First-principles data

Sr2Ca2Ru4SiGe3 (I4mm) by MACE-MPA-0 (machine-learned potential) -> min. optical phonon freq. at Γ (imag. as negative) 90.51 1/cm
CdSc2O (R3m), on the lattice of MgSc2O by PBEsol -> mean NN distance 2.453 Å, mean distance d_avg of the 12 nearest atoms from the Cd site 3.197 Å
CaLaAuCu (P3m1) by HSE06 -> ΔE_f -0.4 eV/atom
Sc2In2BN5 (R3m) by r2SCAN -> direction-averaged hole mass m_h (harmonic mean) 0.808 mₑ